Computed values

dipotassium ditelluride [Pbam]; SOGGA11 (remark: doubtful); mean electronic relative permittivity: 7.381; long-wavelength refractive index (mean over directions): 2.717
KVCl6 [R-3], using the RbVCl6 cell parameters; r2SCAN (remark: doubtful); mean electronic relative permittivity: 4.636; long-wavelength refractive index (mean over directions): 2.153
BaLaScHfO6 [R3]; r2SCAN+D3(BJ); mean electronic relative permittivity: 4.134; long-wavelength refractive index (mean over directions): 2.033; birefringence (extraordinary less ordinary index): -0.037
lanthanum ditelluride [C2/m], under uniaxial strain of +1.5% in the [100] direction, other dimensions fixed; PBEsol (remark: doubtful); mean electronic relative permittivity: 13.89; long-wavelength refractive index (mean over directions): 3.727
CsBiO2 [C2/c]; HLE16; mean electronic relative permittivity: 3.069; long-wavelength refractive index (mean over directions): 1.752
CaHN [I4mm]; PBEsol; mean electronic relative permittivity: 4.677; long-wavelength refractive index (mean over directions): 2.163; birefringence (extraordinary less ordinary index): -0.044
InAl2PAs2 [I-4m2]; PBEsol (remark: doubtful); mean electronic relative permittivity: 10.40; mean lattice thermal conductivity at 300 K: 16.29 W/(m K); lattice thermal conductivity across the c axis at 300 K: 19.41 W/(m K); mean lattice thermal conductivity at 300 K with a single isotope of each element: 16.31 W/(m K); long-wavelength refractive index (mean over directions): 3.225
LiTlCl2 [Cmcm]; SOGGA; mean electronic relative permittivity: 3.701; long-wavelength refractive index (mean over directions): 1.924
Na2GeSeTe [P21/m]; PBEsol (remark: doubtful); mean electronic relative permittivity: 9.233; long-wavelength refractive index (mean over directions): 3.039
Sr4PbTe4Se [Cm]; r2SCAN; mean electronic relative permittivity: 6.796; long-wavelength refractive index (mean over directions): 2.607
tetragonal silicon disulfide [I-42d]; PBEsol; mean electronic relative permittivity: 5.509; long-wavelength refractive index (mean over directions): 2.347; birefringence (extraordinary less ordinary index): 0.026
ordered Ga0.4Sc0.4Al0.2N [R3m]; r2SCAN+D3(BJ)-ATM; mean electronic relative permittivity: 7.882; long-wavelength refractive index (mean over directions): 2.807
monoclinic aluminum niobate, -1% (001) biaxial strain; r2SCAN+D3(BJ)-ATM; mean electronic relative permittivity: 3.890; long-wavelength refractive index (mean over directions): 1.972
CaIn2PbI6 [R3]; r2SCAN; mean electronic relative permittivity: 4.739; long-wavelength refractive index (mean over directions): 2.177
Na2LiH2At [I4/mmm]; PBEsol; mean electronic relative permittivity: 4.284; long-wavelength refractive index (mean over directions): 2.070; birefringence (extraordinary less ordinary index): -0.068
Y2SeOF2 [P4mm]; PBEsol (remark: doubtful); mean electronic relative permittivity: 5.497; long-wavelength refractive index (mean over directions): 2.345
ordered Sn0.5Ge0.5Se2 [C2]; r2SCAN; mean electronic relative permittivity: 6.405; long-wavelength refractive index (mean over directions): 2.531
Ba4Te3O [Pm-3m]; PBEsol (remark: doubtful); mean electronic relative permittivity: 6.201; long-wavelength refractive index (mean over directions): 2.490
K2PdSe2 [Cmc21]; r2SCAN+D3(BJ)-ATM; mean electronic relative permittivity: 5.708; long-wavelength refractive index (mean over directions): 2.389
gallium(III) telluride [I41md], -0.75% (001) biaxial strain; PBEsol (remark: doubtful); mean electronic relative permittivity: 8.469; long-wavelength refractive index (mean over directions): 2.910
Mg2AgInSe4 [I-42m], under 4 GPa pressure; r2SCAN+D4; mean electronic relative permittivity: 5.619; long-wavelength refractive index (mean over directions): 2.370
Al2Ga2GeO8 [C2/m]; PBEsol; mean electronic relative permittivity: 3.587; long-wavelength refractive index (mean over directions): 1.894
diindium pentatelluride [I4/m], -4.5% biaxial strain in (001), no Poisson relaxation; HLE16; mean electronic relative permittivity: 11.93; long-wavelength refractive index (mean over directions): 3.454
ordered Sr0.5Ca0.5O [P-4m2]; AM05; mean electronic relative permittivity: 3.345; long-wavelength refractive index (mean over directions): 1.829; birefringence (extraordinary less ordinary index): 0.004